First-principles data

Crystal & Case & Method & Remark & Initial-state O 1s binding energy relative to the average for oxygen in the defect-free film [eV] & Initial-state chemical shift of the O 1s XPS binding energy from the same atom's defect-free value [eV] \\
\hline
a-InGaZnO$_{4}$ (low density, 4.75 g/cc) & O atom (bonded to 1 In, 1 Ga and 1 Zn; 1.97 Å from the defect) at interstitial H (charge -1; as a hydroxyl; nearest metals In at 2.6 Å, Zn at 2.7 Å, In at 2.7 Å, Ga at 3.0 Å and Ga at 3.1 Å) & r²SCAN & not checked against measurements; a learned potential made the glass; metals trap two of the electrons, and in HSE06 such forms are almost never as stable as charge +1; without the cell's charged background, about 0.2 eV higher per unit of positive charge; with the core hole its sign may differ & 0.13 & -0.38 \\
a-In–Ga–Zn–O with cation ratio In:Ga:Zn = 1:3:2 & O atom (bonded to 1 In, 1 Ga and 2 Zn; 3.17 Å from the defect) at interstitial H (charge +1; as a hydroxyl; nearest metals Zn at 2.4 Å, In at 2.4 Å, Zn at 2.5 Å, Zn at 2.7 Å and Zn at 2.7 Å) & r²SCAN & not checked against measurements; a learned potential made the glass; without the cell's charged background, about 0.2 eV higher per unit of positive charge; with the core hole its sign may differ & 0.17 & 0.32 \\